1. hexagonal Zr2BeC2 (#194): r2SCAN meta-GGA density ρ 6.23 g/cm3, cohesive energy per atom 6.87 eV/atom, electronic DOS g(EF) 0.091 per eV per atom
2. CuCo2S4 (Fd-3m): DFT (PBE) density ρ 4.83 g/cm3, energy above the convex hull of competing phases -49 meV atom⁻¹, cohesive energy per atom 4.12 eV/atom, electronic DOS g(EF) 0.70 per eV per atom [measured: density 4.83 g/cm³ (carrollite, calculated from X-ray cell)]
3. K2AgBi (Cmcm): r2SCAN+rVV10 density ρ 4.72 g/cm3, energy above the convex hull of competing phases -17 meV atom⁻¹, cohesive energy per atom 2.29 eV/atom
4. monoclinic CaFe3O5 (#12): r2SCAN meta-GGA density ρ 4.68 g/cm3, cohesive energy per atom 5.29 eV/atom, electronic DOS g(EF) 0.386 per eV per atom
5. tetragonal MgMnPt2 (#139): r2SCAN meta-GGA density ρ 12.87 g/cm3, energy above the convex hull of competing phases 27 meV atom⁻¹, cohesive energy per atom 4.88 eV/atom, electronic DOS g(EF) 0.19 per eV per atom
6. orthorhombic RhO(OH) (#31): r2SCAN meta-GGA density ρ 6.83 g/cm3, cohesive energy per atom 4.39 eV/atom
7. cubic Tm2Ir2H3 (#229): r2SCAN meta-GGA density ρ 13.72 g/cm3, electronic DOS g(EF) 0.296 per eV per atom
8. hexagonal Cr2CN (#187): DFT (PBE) density ρ 6.64 g/cm3, energy above the convex hull of competing phases -19 meV atom⁻¹, cohesive energy per atom 5.67 eV/atom, electronic DOS g(EF) 0.63 per eV per atom
9. hexagonal Ca5La2C (#194): DFT (PBE) density ρ 2.79 g/cm3, energy above the convex hull of competing phases 18 meV atom⁻¹, cohesive energy per atom 3.26 eV/atom, electronic DOS g(EF) 0.99 per eV per atom
10. anatase-type ZrO2: r2SCAN meta-GGA density ρ 4.75 g/cm3, energy above the convex hull of competing phases 48 meV atom⁻¹, cohesive energy per atom 7.48 eV/atom [measured: ZrO2 (monoclinic, P21/c): cohesive energy 7.63 eV per atom (atomization enthalpy at 298 K, thermochemical cycle); ZrO2 (phase not stated): density 5.85 g/cm³]
11. tetragonal FeBeSi (#107): r2SCAN meta-GGA density ρ 5.40 g/cm3, cohesive energy per atom 4.63 eV/atom [measured: FeBeSi (Γ): density 5.13 g/cm³]
12. CaCu5-type LaCo5: r2SCAN meta-GGA density ρ 8.13 g/cm3, energy above the convex hull of competing phases 66 meV atom⁻¹, cohesive energy per atom 4.55 eV/atom, electronic DOS g(EF) 0.77 per eV per atom [measured: density 8.03 g/cm³ (approximate)]
13. orthorhombic MnCrF7 (#74): r2SCAN+U density ρ 3.43 g/cm3, energy above the convex hull of competing phases 11 meV atom⁻¹
14. C15 TmAl2: r2SCAN meta-GGA density ρ 6.35 g/cm3, energy above the convex hull of competing phases -93 meV atom⁻¹, electronic DOS g(EF) 0.60 per eV per atom [measured: density 6.286 g/cm³ (X-ray density)]
15. orthorhombic LaTaO4 (#63): r2SCAN meta-GGA density ρ 7.45 g/cm3, cohesive energy per atom 7.36 eV/atom
16. monoclinic YBi3Se3S3 (#12): r2SCAN+rVV10 density ρ 6.28 g/cm3, energy above the convex hull of competing phases 29 meV atom⁻¹, cohesive energy per atom 3.84 eV/atom
17. tetragonal CrAsO4 (#109): r2SCAN+U density ρ 5.51 g/cm3, energy above the convex hull of competing phases 9 meV atom⁻¹
18. trigonal Hf(TeO3)2 (#147): DFT (PBE) density ρ 4.49 g/cm3, energy above the convex hull of competing phases 62 meV atom⁻¹, cohesive energy per atom 5.10 eV/atom
19. monoclinic CuAlS2 (#14): r2SCAN meta-GGA density ρ 3.74 g/cm3, cohesive energy per atom 4.15 eV/atom [measured: CuAlS2 (chalcopyrite, I-42d): density 3.47 g/cm³]
20. tetragonal Ba2LaSc3O8 (#123): DFT (PBE) density ρ 5.32 g/cm3, energy above the convex hull of competing phases -13 meV atom⁻¹, cohesive energy per atom 6.54 eV/atom
21. TaOs2B (Cmcm): DFT (PBE) density ρ 18.31 g/cm3, energy above the convex hull of competing phases 121 meV atom⁻¹, cohesive energy per atom 8.09 eV/atom, electronic DOS g(EF) 0.74 per eV per atom
22. Lu2NbO5(OH) (P1): r2SCAN meta-GGA density ρ 7.43 g/cm3, energy above the convex hull of competing phases 45 meV atom⁻¹, cohesive energy per atom 6.59 eV/atom
23. orthorhombic K2NiO3 (#63): r2SCAN+U density ρ 3.16 g/cm3, energy above the convex hull of competing phases 53 meV atom⁻¹
24. orthorhombic K3Sc2Bi3 (#59): r2SCAN meta-GGA density ρ 4.54 g/cm3, energy above the convex hull of competing phases 80 meV atom⁻¹, cohesive energy per atom 2.82 eV/atom
25. rhombohedral MgFe2TiO6 (#146): r2SCAN+U density ρ 4.56 g/cm3, energy above the convex hull of competing phases 26 meV atom⁻¹
26. trigonal NaMnCrF6 (#150): r2SCAN+U density ρ 3.60 g/cm3, energy above the convex hull of competing phases -8 meV atom⁻¹ [measured: density 3.52 g/cm³ (single crystal)]
27. monoclinic Ca2PF (#14): r2SCAN meta-GGA density ρ 2.64 g/cm3, energy above the convex hull of competing phases 10 meV atom⁻¹, cohesive energy per atom 4.53 eV/atom
28. monoclinic CuMnVO5 (#15): r2SCAN meta-GGA density ρ 4.36 g/cm3, energy above the convex hull of competing phases 49 meV atom⁻¹, cohesive energy per atom 5.16 eV/atom
29. triclinic Li2CoSiO4 (#1): r2SCAN+U density ρ 3.35 g/cm3, energy above the convex hull of competing phases 17 meV atom⁻¹
30. rhombohedral CrCm6O12 (#148): r2SCAN meta-GGA density ρ 10.73 g/cm3, energy above the convex hull of competing phases 61 meV atom⁻¹, cohesive energy per atom 6.32 eV/atom, electronic DOS g(EF) 0.57 per eV per atom
31. FePO4 (P2): r2SCAN meta-GGA density ρ 1.69 g/cm3, energy above the convex hull of competing phases 37 meV atom⁻¹, cohesive energy per atom 5.31 eV/atom [measured: FePO4 (α, trigonal, P3121): density 3.05 g/cm³ (298 K, average of several determinations, X-ray crystal structure)]
32. Ba2ZnBi2 (Ibam): r2SCAN meta-GGA density ρ 6.62 g/cm3, energy above the convex hull of competing phases -49 meV atom⁻¹, cohesive energy per atom 2.96 eV/atom